{"formula": "SiGe", "sg": "Pmm2", "case": "Mg substituting for Si (site 3 of 5), 1 in 16", "xc": "SCAN+rVV10", "remark": "doubtful: it includes the strain energy of another functional's geometry", "energy of substitution [eV]": 1.79}
{"formula": "tetragonal Ga2Co3Fe", "sg": "P4/mmm", "case": "manganese atom occupying an iron lattice site, 1 in every 4 substituted", "xc": "r2SCAN", "remark": "doubtful: the cells may be in different spin or electronic states, so their differences needn't come from the stated change", "energy of substitution [eV]": -0.11}
{"formula": "Sc3Pd2", "sg": "R-3", "case": "Lu substituting for Sc (10-fold site), 1 in 18", "xc": "HSE06", "energy of substitution [eV]": 0.03}
{"formula": "tetragonal CdY2Ge2", "sg": "P4/mbm", "case": "gold atom occupying a cadmium lattice site, 1 in every 6 substituted", "xc": "r2SCAN", "remark": "doubtful: this method may have relaxed the cell to another structure than the given one", "energy of substitution [eV]": -0.22}
{"formula": "monoclinic Zn2CdMg3S6", "sg": "Cm", "case": "bismuth atom occupying a magnesium lattice site (site 1 of 3), 1 in every 9 substituted", "xc": "r2SCAN+D3(BJ)", "energy of substitution [eV]": 4.39}
{"formula": "MgCr4S8", "sg": "R-3m", "case": "Fe substituting for Cr (site 2 of 2), 1 in 8", "xc": "r2SCAN", "energy of substitution [eV]": 1.33}
{"formula": "TaAt4", "sg": "C2/m", "case": "I substituting for At (site 3 of 3), 1 in 24", "xc": "r2SCAN+D3(BJ)", "energy of substitution [eV]": -0.33}
{"formula": "rhombohedral Zr2HfS6", "sg": "R-3", "case": "niobium atom occupying a hafnium lattice site, 1 in every 4 substituted", "xc": "vdW-DF", "remark": "doubtful: it includes the strain energy of another functional's geometry", "energy of substitution [eV]": 2.38}
{"formula": "tetragonal TiHf3N4", "sg": "P4/mmm", "case": "oxygen atom occupying a nitrogen lattice site (next to 2 Hf and 4 Ti), 1 in every 16 substituted", "xc": "LDA", "remark": "doubtful: it includes the strain energy of another functional's geometry", "energy of substitution [eV]": -1.27}
{"formula": "Sc2CoAl8", "sg": "P4/mmm", "case": "Ti substituting for Sc, 1 in 8", "xc": "optB88-vdW", "remark": "doubtful: it includes the strain energy of another functional's geometry", "energy of substitution [eV]": 0.49}
{"formula": "A15 RhNb3", "case": "titanium atom occupying a niobium lattice site, 1 in every 24 substituted", "xc": "N12", "remark": "doubtful: it includes the strain energy of another functional's geometry", "energy of substitution [eV]": -0.31}
{"formula": "monoclinic Sn4S3Se2Te3", "sg": "Cm", "case": "antimony atom occupying a tin lattice site (next to 3 S, 2 Se and 1 Te), 1 in every 8 substituted", "xc": "MS-PBEl", "remark": "doubtful: it includes the strain energy of another functional's geometry", "energy of substitution [eV]": 0.78}